PET-MAD-S 1.6 (machine-learned potential) predicts that CaLaIrZn in Amm2 has a shear modulus (Hill average) of 25.69 GPa, a Young's modulus (Hill average) of 67.14 GPa, a Poisson's ratio (Hill average) of 0.307, a longitudinal speed of sound in a polycrystal of 3.517 km/s, a transverse speed of sound in a polycrystal of 1.857 km/s and an elastic Debye temperature of 213.3 K.

PET-OMAD-S (machine-learned potential) gives Hg2ZnTe3 in Imm2, orthorhombic a shear modulus (Hill average) of 13.96 GPa, a Young's modulus (Hill average) of 37.79 GPa, a Poisson's ratio (Hill average) of 0.353, a longitudinal speed of sound in a polycrystal of 2.906 km/s, a transverse speed of sound in a polycrystal of 1.384 km/s and an elastic Debye temperature of 145.6 K.

PET-OMat-S (machine-learned potential) gives AgSiSb in R3m, rhombohedral a shear modulus (Hill average) of 17.08 GPa, a Young's modulus (Hill average) of 45.13 GPa, an elastic constant C11 of 65.48 GPa, an elastic constant C12 of 16.80 GPa, an elastic constant C13 of 19.88 GPa and an elastic constant C33 of 165.7 GPa.

DFT (PBEsol) gives Al7P3AsSb3 in R3m, rhombohedral a shear modulus (Hill average) of 35.63 GPa, a Young's modulus (Hill average) of 90.76 GPa, an elastic constant C11 of 119.8 GPa, an elastic constant C12 of 41.55 GPa and an elastic constant C13 of 36.25 GPa.

DFT (r2SCAN) gives Nb3Ru in Pm-3n, cubic a shear modulus (Hill average) of 76.60 GPa, a Young's modulus (Hill average) of 205.9 GPa, an elastic constant C11 of 384.3 GPa, an elastic constant C12 of 138.0 GPa, an elastic constant C44 of 55.20 GPa and a highest zone-centre vibration of the computed cell of 302.5 cm⁻¹.

DFT (PBEsol) predicts that LuHOSe in P21/m has a shear modulus (Hill average) of 28.80 GPa, a Young's modulus (Hill average) of 76.08 GPa, a Poisson's ratio (Hill average) of 0.321, a longitudinal speed of sound in a polycrystal of 3.871 km/s and a transverse speed of sound in a polycrystal of 1.988 km/s.

PET-MAD-S 1.6 (machine-learned potential) gives Zn2AsBr in I-42d a shear modulus (Hill average) of 17.50 GPa, a Young's modulus (Hill average) of 46.03 GPa, an elastic constant C11 of 53.77 GPa, an elastic constant C12 of 33.63 GPa, an elastic constant C13 of 32.85 GPa and an elastic constant C33 of 69.30 GPa.

PET-MAD-S 1.6 (machine-learned potential) predicts that Cu2CdGeSSe3 in Cm, monoclinic has a shear modulus (Hill average) of 23.04 GPa, a Young's modulus (Hill average) of 61.39 GPa, a Poisson's ratio (Hill average) of 0.333, a longitudinal speed of sound in a polycrystal of 4.115 km/s, a transverse speed of sound in a polycrystal of 2.061 km/s and an elastic Debye temperature of 244.8 K.

PET-MAD-S 1.6 (machine-learned potential) predicts that ordered Hf2Ge0.5Si0.5 in I422, tetragonal has a shear modulus (Hill average) of 85.78 GPa, a Young's modulus (Hill average) of 207.9 GPa, an elastic constant C11 of 223.0 GPa, an elastic constant C12 of 73.91 GPa, an elastic constant C13 of 65.94 GPa and an elastic constant C33 of 224.7 GPa.

DFT (PBEsol) gives ordered Al0.2Ga0.8P0.8Sb0.2 in R3m, rhombohedral a shear modulus (Hill average) of 41.82 GPa, a Young's modulus (Hill average) of 105.7 GPa, an elastic constant C11 of 134.3 GPa, an elastic constant C12 of 46.20 GPa, an elastic constant C13 of 38.84 GPa and an elastic constant C33 of 154.9 GPa.

SevenNet-l3i5 (machine-learned potential) gives ScInGaAl in Pmmm, orthorhombic a shear modulus (Hill average) of 23.23 GPa, a Young's modulus (Hill average) of 62.48 GPa, a Poisson's ratio (Hill average) of 0.345, a longitudinal speed of sound in a polycrystal of 4.217 km/s, a transverse speed of sound in a polycrystal of 2.052 km/s and an elastic Debye temperature of 255.9 K.

PET-MAD-S 1.6 (machine-learned potential) gives BaRh6Si4 in P-6m2 a shear modulus (Hill average) of 76.72 GPa, a Young's modulus (Hill average) of 200.7 GPa, an elastic constant C11 of 259.6 GPa, an elastic constant C12 of 116.4 GPa, an elastic constant C13 of 137.7 GPa and an elastic constant C33 of 267.1 GPa.

DFT (PBEsol) predicts that ordered RbK0.5Na0.5PtC2 in Cm, monoclinic has a shear modulus (Hill average) of 17.00 GPa, a Young's modulus (Hill average) of 44.85 GPa, a highest zone-centre vibration of the computed cell of 1805 cm⁻¹, an energy of mixing from RbKPtC2 and RbNaPtC2 in the P3m1 structure of -0.361 meV/atom, a Poisson's ratio (Hill average) of 0.319 and a longitudinal speed of sound in a polycrystal of 3.689 km/s.

SevenNet-0 (machine-learned potential) gives Cu2Ga2SSe3 in C2 a shear modulus (Hill average) of 21.38 GPa, a Young's modulus (Hill average) of 57.45 GPa, a Poisson's ratio (Hill average) of 0.343, a longitudinal speed of sound in a polycrystal of 4.179 km/s, a transverse speed of sound in a polycrystal of 2.041 km/s and an elastic Debye temperature of 244.9 K.

DFT (PBEsol) gives La2S2Te in Immm, orthorhombic a shear modulus (Hill average) of 13.35 GPa, a Young's modulus (Hill average) of 36.61 GPa, a Poisson's ratio (Hill average) of 0.371, a longitudinal speed of sound in a polycrystal of 3.813 km/s and a transverse speed of sound in a polycrystal of 1.725 km/s.

MACE-MPA-0 (machine-learned potential) gives BeHgMg2Te4 in R3m, rhombohedral a shear modulus (Hill average) of 14.51 GPa, a Young's modulus (Hill average) of 38.96 GPa, an elastic constant C11 of 61.83 GPa, an elastic constant C12 of 31.40 GPa, an elastic constant C13 of 26.08 GPa and an elastic constant C33 of 81.54 GPa.

DFT (r2SCAN) predicts that YCuSe2 in C2/m has a shear modulus (Hill average) of 27.18 GPa, a Young's modulus (Hill average) of 70.16 GPa, a Poisson's ratio (Hill average) of 0.291, a longitudinal speed of sound in a polycrystal of 4.071 km/s and a transverse speed of sound in a polycrystal of 2.212 km/s.

rigid-ion Morse (force field) gives SrAl2O4 in Pnma, orthorhombic a shear modulus (Hill average) of 73.62 GPa, a Young's modulus (Hill average) of 187.9 GPa, a Poisson's ratio (Hill average) of 0.276, a longitudinal speed of sound in a polycrystal of 7.074 km/s, a transverse speed of sound in a polycrystal of 3.934 km/s and an elastic Debye temperature of 600.4 K.

SevenNet-l3i5 (machine-learned potential) predicts that KPtF6 in R-3, rhombohedral has a shear modulus (Hill average) of 7.52 GPa, a Young's modulus (Hill average) of 19.38 GPa, an elastic constant C11 of 26.78 GPa, an elastic constant C12 of 10.98 GPa, an elastic constant C13 of 7.12 GPa and an elastic constant C33 of 33.88 GPa.

PET-OMAD-S (machine-learned potential) predicts that Ba3Zr2SnO9 in P-3m1, trigonal has a shear modulus (Hill average) of 90.54 GPa, a Young's modulus (Hill average) of 226.6 GPa, an elastic constant C11 of 269.6 GPa, an elastic constant C12 of 90.16 GPa, an elastic constant C13 of 96.12 GPa and an elastic constant C33 of 263.6 GPa.

PET-OMat-S (machine-learned potential) gives ordered AlAs0.25Sb0.75 in Amm2, orthorhombic a shear modulus (Hill average) of 29.41 GPa, a Young's modulus (Hill average) of 74.29 GPa, a Poisson's ratio (Hill average) of 0.263, a Vickers hardness (empirical estimate) of 4.441 GPa, a longitudinal speed of sound in a polycrystal of 4.786 km/s and a transverse speed of sound in a polycrystal of 2.713 km/s.

PET-MAD-S 1.6 (machine-learned potential) gives Sr6Cu2AuBi3 in Immm a shear modulus (Hill average) of 13.30 GPa, a Young's modulus (Hill average) of 34.82 GPa, a Poisson's ratio (Hill average) of 0.309, a longitudinal speed of sound in a polycrystal of 2.732 km/s, a transverse speed of sound in a polycrystal of 1.435 km/s and an elastic Debye temperature of 151.1 K.

PET-OMAD-S (machine-learned potential) gives RuPt in P4/nmm, tetragonal a shear modulus (Hill average) of 133.7 GPa, a Young's modulus (Hill average) of 347.1 GPa, an elastic constant C11 of 543.0 GPa, an elastic constant C12 of 132.4 GPa, an elastic constant C13 of 200.2 GPa and an elastic constant C33 of 431.2 GPa.

MACE-MPA-0 (machine-learned potential) predicts that Ba2SrAu in Amm2, orthorhombic has a shear modulus (Hill average) of 7.23 GPa, a Young's modulus (Hill average) of 18.71 GPa, a Poisson's ratio (Hill average) of 0.294, a longitudinal speed of sound in a polycrystal of 2.262 km/s, a transverse speed of sound in a polycrystal of 1.222 km/s and an elastic Debye temperature of 111.8 K.

DFT (PBEsol) predicts that ordered Zn0.5Cd0.5P2 in Pc, monoclinic has a shear modulus (Hill average) of 35.92 GPa, a Young's modulus (Hill average) of 91.87 GPa, a highest zone-centre vibration of the computed cell of 463.5 cm⁻¹, an energy of mixing from CdP2 and ZnP2 in the Pna21 structure of 13.97 meV/atom, a Poisson's ratio (Hill average) of 0.279 and a longitudinal speed of sound in a polycrystal of 5.426 km/s.

DFT (LDA) gives CaIn2O4 in Fd-3m a shear modulus (Hill average) of 39.08 GPa, a Young's modulus (Hill average) of 107.3 GPa, an elastic constant C11 of 168.3 GPa, an elastic constant C12 of 125.9 GPa and an elastic constant C44 of 58.85 GPa.

DFT (PBEsol) gives CaLaZnTaO6 in Cm, monoclinic a shear modulus (Hill average) of 55.05 GPa, a Young's modulus (Hill average) of 147.6 GPa, a Poisson's ratio (Hill average) of 0.341, a longitudinal speed of sound in a polycrystal of 5.691 km/s and a transverse speed of sound in a polycrystal of 2.798 km/s.

PET-OMat-S+D3(BJ) (machine-learned potential) gives Be2Al2Si2P3N3 in P1 a shear modulus (Hill average) of 79.89 GPa, a Young's modulus (Hill average) of 201.5 GPa, a highest zone-centre vibration of the computed cell of 758.1 cm⁻¹, an energy of mixing from BeAlSiN3 and BeAlSiP3 in the Cc structure of 232.4 meV/atom, a Poisson's ratio (Hill average) of 0.261 and a longitudinal speed of sound in a polycrystal of 9.198 km/s.

SevenNet-0 (machine-learned potential) gives Sr2CaAg3 in P4/mmm a shear modulus (Hill average) of 13.24 GPa, a Young's modulus (Hill average) of 34.73 GPa, an elastic constant C11 of 47.38 GPa, an elastic constant C12 of 21.96 GPa, an elastic constant C13 of 22.01 GPa and an elastic constant C33 of 49.52 GPa.

SevenNet-0 (machine-learned potential) predicts that ZnBi2TiO6 in R3, rhombohedral has a shear modulus (Hill average) of 24.24 GPa, a Young's modulus (Hill average) of 65.94 GPa, an elastic constant C11 of 169.4 GPa, an elastic constant C12 of 94.38 GPa, an elastic constant C13 of 30.56 GPa and an elastic constant C33 of 105.2 GPa.

PET-OMAD-S (machine-learned potential) gives Ba2As in Fm-3m, cubic a shear modulus (Hill average) of 22.83 GPa, a Young's modulus (Hill average) of 55.18 GPa, an elastic constant C11 of 66.64 GPa, an elastic constant C12 of 14.03 GPa, an elastic constant C44 of 20.76 GPa and a Poisson's ratio (Hill average) of 0.209.

DFT (r2SCAN) predicts that antifluorite Mg2Ge in Fm-3m has a shear modulus (Hill average) of 50.13 GPa, a Young's modulus (Hill average) of 116.1 GPa, an elastic constant C11 of 125.3 GPa, an elastic constant C12 of 22.33 GPa and an elastic constant C44 of 49.25 GPa. Experimentally, Mg2Ge (Fm-3m) has a shear modulus of 46.8 GPa (Voigt average from measured stiffnesses), a C11 of 117.9 GPa, a C12 of 23 GPa and a C44 of 47 GPa (single crystal, 298 K, adiabatic).